hydroxylated (101) face of α-cristobalite SiO2 with 4.9 OH nm⁻² present as single silanols, band of the symmetric C-H stretch of CH3 bonded to two Al (one mode per cell) at the reacting site after the step O-SiMe3* + Al2Me6 → O-Al2Me5* + SiMe4 (earlier: SiMe3(NMe2) binds at O-H and loses NMe2 as HNMe2), 1.6 nm² cell
functional: DFT (PBEsol)
remark: not checked against measurements; the product may have lower forms; rough, from few k-points
in-plane IR intensity per cell (x + y): 14 km/mol